Computed values

crystal & system & theory & remark & C-H bond length in the transition state (breaking bond) [angstrom] & TS imaginary mode frequency with a frozen slab (absolute value) [cm^-1] & net charge on the adsorbate at the saddle point (Bader partitioning) [e] & ZPE correction to the forward barrier [eV] \\
\hline
reaction Rh(MeCp)(chd)* → Rh(cyclo[C(CH2)CHCHCHCH])(chd)* + H* on Rh(211) precovered with 7.9 O per nm² & 1.78 nm² cell, chd: 1,3-cyclohexadiene & rev-vdW-DF2 & the layer rearranges into a higher form than its reference, and a lower one may exist & 1.77 & 389 & 0.32 & -0.08 \\